Calculated properties

* Na5InO4 in Pmmn, S substituting for O (site 1 of 2), 1 in 16: r2SCAN (remark: doubtful) substitution energy 1.25 eV